intermetallic W2RuPt (P4/mmm), lattice parameters set to W2RuNi values / DFT (PBEsol) / C33 727.2 GPa / C44 295.2 GPa / ν (Hill average) 0.285 / isotropic aggregate V_P 6.187 km/s / transverse sound velocity v_t of the polycrystalline aggregate 3.390 km/s / Θ_D (elastic) 469.7 K
intermetallic Ni3CuAl2 (P3m1) / DFT-LDA / C33 360.9 GPa / C44 67.88 GPa / ν (Hill average) 0.338 / isotropic aggregate V_P 6.080 km/s / transverse sound velocity v_t of the polycrystalline aggregate 3.005 km/s / Θ_D (elastic) 446.6 K
intermetallic La4Zn3 (R-3) / r2SCAN meta-GGA / C33 70.42 GPa / C44 12.07 GPa / ν (Hill average) 0.352 / isotropic aggregate V_P 3.087 km/s / transverse sound velocity v_t of the polycrystalline aggregate 1.474 km/s / Θ_D (elastic) 163.8 K
intermetallic TaPt2Al5 (I4/mmm), lattice parameters set to TaNi2Al5 values / r2SCAN meta-GGA / C33 333.0 GPa / C44 145.8 GPa / ν (Hill average) 0.319 / isotropic aggregate V_P 5.936 km/s / transverse sound velocity v_t of the polycrystalline aggregate 3.060 km/s / Θ_D (elastic) 426.0 K
intermetallic Ni5Sn2 (P4/mmm) / r2SCAN meta-GGA / C33 203.1 GPa / C44 85.34 GPa / ν (Hill average) 0.344 / isotropic aggregate V_P 5.033 km/s / transverse sound velocity v_t of the polycrystalline aggregate 2.452 km/s / Θ_D (elastic) 340.9 K
magnesium sulfide MgS (P6_3mc), P63mc starting geometry / r2SCAN meta-GGA / C33 102.3 GPa / C44 18.68 GPa / ν (Hill average) 0.343 / isotropic aggregate V_P 6.585 km/s / transverse sound velocity v_t of the polycrystalline aggregate 3.220 km/s / Θ_D (elastic) 381.0 K
intermetallic PtAgIr6 (P4/mmm) / HSE12s / C33 483.4 GPa / C44 156.0 GPa / ν (Hill average) 0.313 / isotropic aggregate V_P 4.957 km/s / transverse sound velocity v_t of the polycrystalline aggregate 2.588 km/s / Θ_D (elastic) 354.6 K
intermetallic Zr8Ru3Pd (P4/mmm) / r2SCAN meta-GGA / C33 185.1 GPa / C44 62.81 GPa / ν (Hill average) 0.309 / isotropic aggregate V_P 5.183 km/s / transverse sound velocity v_t of the polycrystalline aggregate 2.724 km/s / Θ_D (elastic) 338.2 K
RbCaSbCl6 (P312) / DFT (PBEsol) / C33 11.45 GPa / C44 6.12 GPa / ν (Hill average) 0.334 / isotropic aggregate V_P 2.789 km/s / transverse sound velocity v_t of the polycrystalline aggregate 1.392 km/s / Θ_D (elastic) 144.5 K
BaHgSi (P63/mmc) / DFT (PBEsol) / C33 62.41 GPa / C44 28.04 GPa / ν (Hill average) 0.248 / isotropic aggregate V_P 3.516 km/s / transverse sound velocity v_t of the polycrystalline aggregate 2.036 km/s / Θ_D (elastic) 220.6 K
TaCo4Al5 (P4/mmm) / HSE06 hybrid DFT / C33 315.1 GPa / C44 157.3 GPa / ν (Hill average) 0.214 / isotropic aggregate V_P 7.040 km/s / transverse sound velocity v_t of the polycrystalline aggregate 4.246 km/s / Θ_D (elastic) 607.7 K
2H-Si0.5Ge0.5 / DFT-LDA / C33 205.1 GPa / C44 49.24 GPa / ν (Hill average) 0.209 / Vickers hardness (empirical model) 9.386 GPa / isotropic aggregate V_P 6.445 km/s / transverse sound velocity v_t of the polycrystalline aggregate 3.910 km/s